{"formula": "Ca₃Ni₇B₂", "sg": "R-3m", "case": "(0001)-oriented surface, terminated by Ca over 3 Ni", "xc": "r2SCAN", "workfunction [eV]": 1.86}